AlGaInP<sub>3</sub> [P3m1, no. 156] / PET-OMat-S (machine-learned potential) / cell volume per atom 23 Å3/atom
AgCo<sub>2</sub>Pd [P2/m, no. 10], +1% strain applied along the [001] axis / WC / net magnetization 0.9 μB/atom
Mo4FeSe8 [F-43m] / r2SCAN meta-GGA / net magnetization 0.4 μB/atom
AsBiSeTe<sub>2</sub> [R3m, no. 160] / PBE+D3(BJ) / Hill-averaged shear modulus G<sub>H</sub> 27.09 GPa / polycrystalline Young's modulus (Hill) 66.76 GPa / c<sub>11</sub> 91.87 GPa / c<sub>12</sub> 20.66 GPa / c<sub>13</sub> 27.98 GPa / c<sub>33</sub> 49.38 GPa